Simulation summary

## a single Co adatom on Cu(111) with Bi in a quarter of its top layer
r2SCAN+rVV10 results
remark: this method missed its lab check on metal adatoms; the added element's arrangement is assumed
adsorption energy referenced to the isolated gas-phase atom (negative if bound): -3.080 eV